When LaY2ScSe4 (P2/m) is calculated with r2SCAN meta-GGA, the lightness in the CIE L*a*b* color space is 70, the CIE a* is 3, the CIE b* is 40 and the C* is 40.
We ran r2SCAN meta-GGA on TiNbGa (P63/mmc) and found that its lightness in the CIE L*a*b* color space is 80, its CIE a* is -1, its CIE b* is 2 and its C* is 2.
When Zn₃PtRh₂ (P3̄m1, #164) is calculated with r2SCAN meta-GGA, the lightness in the CIE L*a*b* color space is 79, the CIE a* is -1, the CIE b* is 4 and the C* is 4.
When Pt₂CaBa₂ (P4/mbm, #127) is calculated with r2SCAN meta-GGA, the lightness in the CIE L*a*b* color space is 67, the CIE a* is -1, the CIE b* is -4 and the C* is 4.